formula	case	theory	remark	enthalpy at 298 K relative to the separated reactants [kJ/mol]
pre-reaction complex of the gas-phase protolysis InF₃ + HI → InF₂I + HF	spin multiplicity 1	r²SCAN-D4//ωB97X-D3(BJ)	not checked against measurements	-52.7
the reactant complex of the gas-phase protolysis InF3 + N2H4 → In(NH2NH)F2 + HF	singlet	PBE0-D3(BJ)//ωB97X-D3(BJ)	not checked against measurements	-144.2